Q: What does RPBE at r2SCAN's lattice give for Ge on Al's site next to interstitial H in α-Al2O3 in R-3c (charge 0, C3 symmetry, local vibrational mode: the 2nd highest of 2, a bend or wag of H across its bond to Ge, 2-fold degenerate)?
A: The harmonic wavenumber is 1217 cm-1.

Task: estimate the DFT-HSE06 result for B migration by the vacancy mechanism in 4H-SiC in P63mc (path: the lowest for long-range travel within one plane, on Si's site, paired with a vacancy of Si, charge -2) (remark: a rival form or path lies close; the pair may not be bound; not checked against measurements).
Answer: migration volume (positive if pressure raises the barrier) -0.4 Å³

Task: estimate the DD-PBE0 on HSE06 geometries result for a substitutional Ge impurity at the In site next to an interstitial F atom (Ge_In–F_i) in bixbyite In2O3 (net charge +1, electron spin 1/2, host In site with 6 bonds to O averaging 2.18 Å, symmetry close to C1) (remark: a lower, rearranged state exists).
Answer: net spin on all the F atoms 0.05 electrons, net spin on all the Ge atoms -0.01 electrons, net spin on all the In atoms -0.01 electrons and net spin on all the O atoms 0.97 electrons

Task: estimate the DFT-r2SCAN result for an O atom (bonded to 1 In, 1 Ga and 1 Zn; 3.19 Å from the defect) at an O vacancy holding one H (charge -1; as H on metal; the missing O was bonded to 1 In, 1 Ga and 2 Zn; nearest metals Ga at 2.0 Å, In at 2.1 Å, Zn at 2.3 Å, Zn at 2.4 Å and In at 3.6 Å) in amorphous InGaZnO4 (remark: not checked against measurements; a learned potential made the glass; it may ionize in a larger cell; metals trap two of the electrons, and in HSE06 such forms are almost never as stable as charge +1; without the cell's charged background, about 0.2 eV higher per unit of positive charge; with the core hole its sign may differ).
Answer: initial-state O 1s binding-energy shift (relative to its element's mean in the defect-free film) -0.52 eV and initial-state O 1s binding-energy shift (relative to the same atom without the defect) 0.07 eV

Q: What does HSE06 on r2SCAN geometries give for a Ga atom (bonded to 5 O; 3.24 Å from the defect) at interstitial H (charge -1; as H on metal; nearest metals Ga at 1.6 Å, Ga at 1.7 Å, Ga at 2.5 Å, Ga at 2.6 Å and Ga at 3.2 Å) in amorphous Ga2O3 (a-Ga2O3) (remark: such values missed their lab check; a learned potential made the glass; usually not the lowest form at this charge)?
A: The quadrupole coupling C_Q of ⁷¹Ga is -9.9 MHz.

Task: estimate the r2SCAN + T-matrix and Boltzmann transport result for Li on In's site in zinc-blende InP in F-43m (charge -2, no free-carrier scattering) (remark: this method missed its lab check on dopants that give free carriers; the defect's scattering is probably a little low; the change in the bonds probably reaches beyond the atoms calculated).
Answer: threshold defect concentration (lowering the lattice thermal conductivity at 300 K by 10%) 3.1e+18 cm⁻³ and threshold defect concentration (lowering the lattice thermal conductivity at 300 K by 50%) 4.2e+19 cm⁻³

Task: estimate the DFT-HSE06 result for an O vacancy with added H near the interface of orthorhombic Hf0.5Zr0.5O2(100) on amorphous SiO2 (in o-Hf0.5Zr0.5O2, 0.3 Å away from interface 1) (remark: one site in one model; includes a wider rearrangement of the stack; not checked against measurements).
Answer: binding energy (positive if bound) relative to a free H atom (charge -1 before and after) 3.13 eV and binding energy (positive if bound) relative to a free H atom (Fermi level at the CBM of orthorhombic Hf0.5Zr0.5O2) 2.61 eV

Task: estimate the r2SCAN+rVV10 result for polar orthorhombic (Pca21) HfO2 with Sc on 6.25% of the cation sites and F on 3.12% of the anion sites (stress-free, single Hf30Sc2O62F2 special quasirandom structure, collective polarization reversal through the Pbcm intermediate with oxygen crossing the cation planes) (remark: this method missed its lab check; real films switch at far lower fields).
Answer: intrinsic coercive field from the path's steepest slope (forward) 17.0 MV/cm and intrinsic coercive field from the path's steepest slope (backward) 17.0 MV/cm

Q: What does PW6B95-D3(BJ)//ωB97X-D3(BJ) give for the gas-phase ligand-exchange reaction SiHCl3 + Zn(C2H5)2 → SiCl3CH2CH3 + ZnH(C2H5) (remark: not checked against measurements)?
A: The reaction enthalpy at 298 K is -46.2 kJ/mol.

Q: What does transition-state theory on optB88-vdW//r2SCAN+rVV10 give for the reaction HfCl4 → HfCl3* + Cl* on clean Ru(0001) surface (10 Pa gas pressure, 1.01 nm² cell) (remark: r2SCAN+rVV10 missed its lab check on sticking probabilities; the product can fall back, so it assumes a further step that takes 1 s; the saddle may be that of another motion)?
A: The log10 of the net rate per site in s⁻¹, ignoring competing reactions (150 °C) is -0.5, the log10 of the net rate per site in s⁻¹, ignoring competing reactions (250 °C) is -0.4, the log10 of the net rate per site in s⁻¹, ignoring competing reactions (350 °C) is -0.3 and the log10 of the net rate per site in s⁻¹, ignoring competing reactions (450 °C) is -0.3.

Q: What does HSE06-D3(BJ)//r2SCAN+rVV10 give for the reaction SiCl3* + H* → SiCl2* + HCl(g) (elimination from an adsorbed fragment; the group's Cl leaves with the other site's H, and its Si atom bonds to that site) at two bonded surface atoms (Ge-SiCl3 and Ge-H) on Si(110) with all other surface sites terminated by H (A_cell = 1.25 nm²) (remark: its k-points omit Γ, so the gap may be too wide; the saddle may be that of another motion)?
A: The calculated gap of the thin slab with its surface states (at the transition state) is 1.57 eV.

Q: What does transition-state theory on rev-vdW-DF2//r2SCAN+rVV10 give for (tert-butyl)(dimethylamino)dimethylsilane adsorbed on amorphous SiO2 with 4.1 OH per nm² (1.45 nm² cell, gas at 10 Pa) (remark: not checked against measurements; one patch of a glass that a learned potential made; the slab has a lower form)?
A: The log10 of the equilibrium fractional coverage by the intact molecule, ignoring reactions (250 °C) is -6.3.

Task: estimate the DFT-r2SCAN result for oxygen atom in an interstitial hole at the Σ5 (210)[001] symmetric tilt coincidence-site-lattice boundary in CsCl-structure NiAl (1 solute atom per 0.73 nm²) (remark: not checked against measurements).
Answer: segregation energy from an interstitial site in bulk NiAl (negative if bound) (most stable site) -2.22 eV

Q: What does r2SCAN+rVV10//rev-vdW-DF2 give for breakdown of Al(CH3)Cl already adsorbed on nickel (111) into AlCl* and CH3* (remark: the same calculation in rev-vdW-DF2 missed its lab check)?
A: The activation barrier from the adsorbed reactant is 0.39 eV.

Q: What does HISS give for a substitutional Os impurity at the Hf site (Os_Hf) in baddeleyite-type HfO2 (total magnetic moment 3 μB for q = +1 and 2 μB for q = 0) (remark: the host also self-traps holes; such values missed their lab check)?
A: The vertical emission energy if radiative (hole capture at charge 0) is 2.15 eV and the vertical photoionization energy (hole release from charge +1) is 3.98 eV.

Q: What does r2SCAN+rVV10 give for one Ne atom in F-doped silicon oxide (SiOF) with 7 at.% F (amorphous Si36F8O68 model) (most stable site in a single supercell, center 2.92 Å from the nearest unperturbed host atom, shortest guest–host distance d(Ne–O) = 2.94 Å, static) (remark: the glass is a bond-switching model)?
A: The harmonic wavenumber of the guest with the glass held still (highest mode) is 90 cm-1, the harmonic wavenumber of the guest with the glass held still (2nd highest mode) is 60 cm-1 and the harmonic wavenumber of the guest with the glass held still (3rd highest mode) is 40 cm-1.

Task: estimate the r2SCAN+rVV10 with PBEsol's Born charges and ε∞ result for Be-doped rock-salt MgO (6 Be replacing Mg in 16 formula units) (most favorable arrangement found, cell and ions relaxed, space group P1, pseudo-cubic axes with a ≤ b ≤ c, monodomain fixed-strain response at 0 K) (remark: not checked against measurements; the rock-salt cell is probably only metastable; the rock-salt cell is far from its ideal form; r2SCAN+rVV10 misses the rise in permittivity seen in real (Be,Mg)O films).
Answer: permittivity between fields of ±1 MV/cm (along c) 17.9, polarization induced by 1 MV/cm (along c, in the stiffer sense) 1.49 μC/cm², energy density stored at 1 MV/cm (along c, in the stiffer sense) 0.75 J/cm³, polarization induced by 1 MV/cm (along c, in the softer sense) 1.51 μC/cm² and energy density stored at 1 MV/cm (along c, in the softer sense) 0.74 J/cm³

Q: What does ωB97X-D3(BJ) give for the gas-phase reaction Hf(CH3)2Cp2 + HOSiH2OSiH2OH → Hf(OSiH2OSiH2OH)(CH3)Cp2 + CH4 (second reactant: a molecular model of a pair of neighbouring silanols; surface modeled: silica)?
A: The activation entropy at 298 K and 1 bar (from separated reactants, singlet path) is -224.8 J/(mol K) and the zero-point contribution to the activation enthalpy (from separated reactants, singlet path) is 4.5 kJ/mol.

Q: What does DFT-HSE06 give for CuTe2 in Pa-3 (r2SCAN structure)?
A: The mean Fermi velocity is 5.11 ×10⁵ m/s.

Task: estimate the ωB97M-V//ωB97X-D3(BJ) result for the gas-phase dissociative ionization e⁻ + NEtMe → CH3NCHCH3⁺ + H + 2 e⁻ (parent molecule: ethylmethylaminyl radical) (remark: not checked against measurements).
Answer: thermochemical threshold energy at 0 K 9.94 eV

Task: estimate the r2SCAN+rVV10 result for the reaction PH3(g) + H* → PH2* + H2(g) (exchange with a surface group; the molecule's H atom bonds to the surface group's H atom, and the rest of the molecule stays on the surface) at a surface P atom on H-covered In0.5Ga0.5P(001)-2×2 (one H on each dimer, 1.28 nm² cell) (remark: not checked against measurements; one random arrangement of the alloy).
Answer: adsorption energy before reaction (negative if bound) -0.37 eV, reaction energy (from the separated reactants to the separated products) 0.54 eV, reaction energy (from the separated reactants to the adsorbed products, before desorption) 0.51 eV and desorption energy of the gaseous product 0.03 eV

Q: What does harmonic transition-state theory on r2SCAN+rVV10//rev-vdW-DF2 give for the reaction Mo((CH3)3CN)2(N(CH3)2)2* → Mo((CH3)3CN)(N(CH3)2)2* + (CH3)3CN* on Mo(110) precovered with 2.3 (CH3)3CN per nm² (slab cell with a surface area of 1.75 nm²) (remark: the same calculation in rev-vdW-DF2 missed its lab check on clean surfaces' barriers; may be too fast, as any rise to the separated fragments isn't counted)?
A: The log10 of the forward rate constant in s⁻¹ (200 °C) is 4.0, the log10 of the forward rate constant in s⁻¹ (300 °C) is 5.5, the log10 of the forward rate constant in s⁻¹ (400 °C) is 6.5 and the log10 of the reaction probability per collision from the gas (300 °C, if the layer doesn't block it) is -0.2.

Task: estimate the B2GP-PLYP-D3(BJ)//ωB97X-D3(BJ) result for gaseous Rh(MeCp)(C2H4)2 (name: bis(ethylene)(methylcyclopentadienyl)rhodium) (remark: not checked against measurements).
Answer: vertical ionization energy 7.28 eV and adiabatic ionization energy 6.89 eV

Task: estimate the r2SCAN + Boltzmann transport with a constant relaxation time result for As4 Ta5 in I4/m (at the r2SCAN equilibrium geometry) (remark: this method missed its lab check on Hall coefficients for a constant mean free path; so anisotropic that a polycrystal's value can lie far from the mean).
Answer: ordinary weak-field Hall coefficient at 295 K (negative if electron-like) (field along a) 0.586 ×10⁻¹⁰ m³/C, ordinary weak-field Hall coefficient at 295 K (negative if electron-like) (field along c) -36.9 ×10⁻¹⁰ m³/C and ordinary weak-field Hall coefficient at 295 K (negative if electron-like) (averaged over directions) -11.9 ×10⁻¹⁰ m³/C

Task: estimate the r2SCAN+rVV10 result for the removal of one surface atom as AlBr3(g) on initially clean Al(111) after adsorption of 10.9 Br atoms per nm² (0.83 nm² slab cell) (remark: not checked against measurements; a rebuilt layer, which a real surface needn't reach; an upper bound).
Answer: removal energy (at the easiest site found, with any ligands taken from the surface) 0.92 eV

Task: estimate the detailed balance with unit sticking on r2SCAN+rVV10//rev-vdW-DF2 result for AlHF2 adsorbed on Al/Ir-terminated IrAl(110) (remark: the same calculation in rev-vdW-DF2 missed its lab check on binding energies; a bond is so stretched that an adsorbate may be little more than its pieces).
Answer: log10 of the desorption rate constant in s⁻¹ (200 °C) -19.7, log10 of the desorption rate constant in s⁻¹ (300 °C) -13.3 and log10 of the desorption rate constant in s⁻¹ (400 °C) -8.9

Q: What does ωB97M-V//ωB97X-D3(BJ) give for gaseous HfCp2(NH2)2 (name: diamidobis(cyclopentadienyl)hafnium)?
A: The change in the cation's energy on relaxing from the neutral's geometry is -0.36 eV.

Q: What does RPBE//rev-vdW-DF2 give for the reaction TiCp2* → Ti(cyclo[CCHCHCHCH])(Cp)* + H* on Si-terminated C54-TiSi2(111)?
A: The activation barrier from the adsorbed reactant is 1.04 eV.

Task: estimate the DFT-PBEsol result for tungsten as a solute on the (100) face of Cu in Fm-3m ((9 -1 1) vicinal slab, no reconstruction, steps ∥ [011], terraces 11.4 Å across, 1 W/7.6 Å of step, W-for-Cu substitution in the surface layer at mid-terrace).
Answer: height above the unrelaxed terrace -0.01 Å and shortest W-Cu distance 2.53 Å

Task: estimate the harmonic transition-state theory on r2SCAN+rVV10//rev-vdW-DF2 result for adsorbed H2O + adsorbed Cl → adsorbed HCl + adsorbed OH on Si-terminated tetragonal MoSi2(112) (remark: the same calculation in rev-vdW-DF2 missed its lab check on barriers).
Answer: log10 of the backward rate constant in s⁻¹ (300 °C, per site at unit coverages) 12.1

Q: What does r2SCAN on HSE06 geometries give for an interstitial Ge atom (Ge_i) in Si (charge +1, spin 1/2, about C3v symmetry, nucleus: Si with 4 Si at 2.36 Å, 6.75 Å from the atom with the most spin) (remark: this charge is never the stable one; probably depends on the cell's size; the isotropic part lacks core polarization)?
A: The isotropic ²⁹Si hyperfine coupling a is -12.7 MHz and the axial ²⁹Si hyperfine coupling b (A∥ = a + 2b) is -0.40 MHz.

Q: What does DFT-r2SCAN give for O vacancy with added S near the amorphous HfO2/amorphous In3GaZn2O8 interface (0.5 angstroms inside the In3GaZn2O8 (amorphous) from interface 1) (remark: one site in one model; a lower structure may be missing; not checked against measurements)?
A: The passivation reaction energy (negative if exothermic) exchanging atoms with orthorhombic S8 (Fermi level at mid-gap of amorphous In3GaZn2O8) is -0.10 eV and the passivation reaction energy (negative if exothermic) from H2S, releasing H2 (Fermi level at mid-gap of amorphous In3GaZn2O8) is 0.18 eV.